- TiTaCo3Cu [R3m, #160], neutral titanium-on-tantalum antisite defect, 24-atom host supercell: optPBE-vdW D(E) averaged from about 0.4 eV below to about 0.4 eV above EF 1.372 states/eV per atom